formula  space group  system  theory  remark  on-site magnetic moment of Pt in the -1 charge state, integrated over the PAW sphere [μB]  on-site magnetic moment of Pt in the -2 charge state, integrated over the PAW sphere [μB]  on-site magnetic moment of Pt in the -3 charge state, integrated over the PAW sphere [μB]
Si2CN4  Aea2  Pt on C's site  r2SCAN meta-GGA  the spin is unsure  0.41  0.92  0.62